[r²SCAN] kyanite (Al2SiO5), neutral point defect Vac_Al (site 3 of 4), periodic cell with 32 atoms: net spin moment of the cell = 3 μB, largest spin moment on one atom = 0.459 μB
[r²SCAN] barium aluminum tantalate [Fm-3m], point defect Hf_Al, on 1 of 4 sublattice sites (remark: doubtful): net spin moment of the cell = 0.333 μB, largest spin moment on one atom = 0.065 μB
[PBE+D3(BJ)] molybdenite (molybdenum disulfide) [P6_3/mmc], point defect Bi_Mo, on 1 of 8 sublattice sites (remark: doubtful): net spin moment of the cell = 0.059 μB, largest spin moment on one atom = 0.013 μB
[GGA-PBEsol] Te2GeO6 [P21/c], F substituting for O (site 1 of 3), 4.17% F: net spin moment of the cell = 1 μB, largest spin moment on one atom = 0.123 μB
[SCAN] LaYO3 [P3m1], N substituting for O (site 7 of 9), 11.1% N (remark: doubtful): net spin moment of the cell = 1 μB, largest spin moment on one atom = 0.297 μB
[LDA] MoSSe [P-6m2], point defect As_Se, on 1 of 8 sublattice sites (remark: doubtful): net spin moment of the cell = 0.352 μB, largest spin moment on one atom = 0.067 μB
[r²SCAN] InAlN2 [Cm], point defect Si_N (site 2 of 6), on 1 of 18 sublattice sites: net spin moment of the cell = 1 μB, largest spin moment on one atom = 0.201 μB
[SCAN] gallium nitride, point defect Mn_Ga, on 1 of 18 sublattice sites (remark: doubtful): net spin moment of the cell = 4 μB
[r2SCAN+D3(BJ)] InGa3Se4 [P3m1], point defect Sn_Ga (site 3 of 3), x_Sn = 16.7% (remark: doubtful): net spin moment of the cell = 0.011 μB, largest spin moment on one atom = 0.001 μB
[GGA-PBE] HfZr3O8 [I-42m], point defect Bi_Zr (site 1 of 2), x_Bi = 16.7%: net spin moment of the cell = 0.999 μB, largest spin moment on one atom = 0.166 μB
[GGA-PBE] Ba2SbI [P3m1], neutral point defect Vac_I, periodic cell with 36 atoms (remark: doubtful): net spin moment of the cell = 0.000 μB, largest spin moment on one atom = 0.000 μB
[LAK] tungsten trioxide [Pm-3m], neutral point defect H_i, periodic cell with 32 atoms: net spin moment of the cell = 1 μB, largest spin moment on one atom = 0.386 μB
[LDA] W4S7Te [P3m1], point defect Cl_S (site 2 of 7), on 1 of 21 sublattice sites (remark: doubtful): net spin moment of the cell = 0.334 μB, largest spin moment on one atom = 0.053 μB
[GGA-PBEsol] zinc metasilicate [Imm2], point defect P_O (site 3 of 4), on 1 of 30 sublattice sites: net spin moment of the cell = 1 μB, largest spin moment on one atom = 0.260 μB
[SCAN] CdHgSTe [P3m1], neutral Cd vacancy, under +0.8% of biaxial strain in the (0001) plane (on the ordered crystal's own axes), 36-atom cell (remark: doubtful): net spin moment of the cell = 0.376 μB, largest spin moment on one atom = 0.076 μB
[LDA] alpha-germanium nitride, point defect C_N (site 4 of 4), on 1 of 16 sublattice sites: net spin moment of the cell = 1 μB, largest spin moment on one atom = 0.251 μB
[GGA-PBEsol] GeSb2Se2Te2, point defect I_Te (3-fold site) in a sheet, on 1 of 8 sublattice sites (remark: doubtful: the moment doesn't fit the electron count, so bands are partly filled on this k-mesh): net spin moment of the cell = 0.533 μB, largest spin moment on one atom = 0.024 μB
[LDA] In4Ga2P3Sb3 [Pmm2], point defect Ge_Sb (site 1 of 3), on 1 of 6 sublattice sites (remark: doubtful): net spin moment of the cell = 0.185 μB, largest spin moment on one atom = 0.056 μB
[HSE] 1T-HfS2 [P-3m1], As substituting for S, under -1% of biaxial strain in the (0001) plane, 1 in 18 (remark: doubtful): net spin moment of the cell = 0.500 μB, largest spin moment on one atom = 0.136 μB
[r2SCAN+D3(BJ)] tetragonal BiOI [P4/nmm], Sn substituting for Bi, 1 in 8: net spin moment of the cell = 1 μB, largest spin moment on one atom = 0.267 μB
[GGA-PBEsol] wurtzite CdS [P63mc], Sb substituting for S, 1 in 18 (remark: doubtful): net spin moment of the cell = 0.997 μB
[GGA-PBEsol] Li2GaAlO4 [C222_1], point defect Ti_Al, x_Ti = 25% (remark: doubtful): net spin moment of the cell = 0.926 μB
[HSE] Sn3SiGe4 [Cm], neutral point defect Vac_Sn (site 3 of 3), periodic cell with 32 atoms (remark: doubtful): net spin moment of the cell = 0.478 μB, largest spin moment on one atom = 0.057 μB
[PBE+D3(BJ)] alpha-cadmium sulfate [Pmn2_1], neutral point defect S_Cd, periodic cell with 24 atoms: net spin moment of the cell = 2 μB, largest spin moment on one atom = 0.965 μB
[GGA-PBE] SrSi2-type barium disilicide, point defect Zn_Si, on 1 of 16 sublattice sites (remark: doubtful): net spin moment of the cell = 0.490 μB, largest spin moment on one atom = 0.039 μB
[r²SCAN] Sb4S3Te3, point defect Br_S (5-fold site) in a sheet, on 1 of 6 sublattice sites (remark: doubtful): net spin moment of the cell = 0.209 μB, largest spin moment on one atom = 0.017 μB
[GGA-PBE] HfGeO4 [I41/a], Al substituting for Ge, 1 in 4: net spin moment of the cell = 1 μB, largest spin moment on one atom = 0.104 μB
[GGA-PBE] BePdF6 [R-3], Cu substituting for Pd, 1 in 4 (remark: doubtful: the moment doesn't fit the electron count, so bands are partly filled on this k-mesh): net spin moment of the cell = 2.475 μB, largest spin moment on one atom = 1.052 μB
[GGA-PBEsol] KBe2BO3F2 [R32], point defect N_O, on 1 of 12 sublattice sites: net spin moment of the cell = 1 μB, largest spin moment on one atom = 0.403 μB
[vdW-DF-cx] sodium manganese dioxide [P2/c], point defect Zn_Mn, on 1 of 8 sublattice sites: net spin moment of the cell = 3 μB, largest spin moment on one atom = 3.519 μB
[PBEsol+D3(BJ)] antimony pentoxide [Cmcm], point defect N_O (site 3 of 3), on 1 of 30 sublattice sites: net spin moment of the cell = 1 μB, largest spin moment on one atom = 0.514 μB
[GGA-PBE] alpha-quartz silica, point defect B_Si, x_B = 16.7%: net spin moment of the cell = 1 μB, largest spin moment on one atom = 0.196 μB